Calculated properties

Ni at the Mo/TaN coincidence phase boundary, (110) plane of Mo against the Ta-terminated (0001) plane of WC-type TaN, most favorable segregation site, 1 solute per 1.05 nm², supercell with 15:14 surface cells, rotation angle 0.4°, in-plane strains in TaN of 1.4% and -0.7% / r²SCAN (remark: an idealized interface, with no sites tried inside the TaN) / distance from the Ni solute to the nearest Mo atom: 2.62 angstrom / distance from the Ni solute to the nearest Ta atom: 2.70 angstrom / Bader charge of the Ni solute: -0.62 e / Hirshfeld magnetic moment of the nickel solute: 0.00 μ_B / Voronoi volume of the Ni solute: 15.9 Å3
Ni at the Σ11 symmetric tilt grain boundary of bcc Mo with boundary plane (332) and tilt axis [11̄0], most energetically favourable site, 1 impurity atom per 0.93 nm² / r²SCAN / distance from the Ni solute to the nearest Mo atom: 2.48 angstrom / Bader charge of the Ni solute: -0.68 e / Voronoi volume of the Ni solute: 14.8 Å3